DFT results

Crystal, Space group, System, Functional, Remark, E_form [eV]
monoclinic GaAl2PSb2, No. 8, "Sb_i[0] center, 30-atom cell, from the pure elements", r2SCAN+rVV10, doubtful: it includes the strain energy of another functional's geometry, 3.01
tetragonal Ti4CoCu3, No. 107, "V_Ti[0] center (site 2 of 3), 32-atom cell, from the pure elements", PET-OMAD-S (machine-learned potential), -, 2.46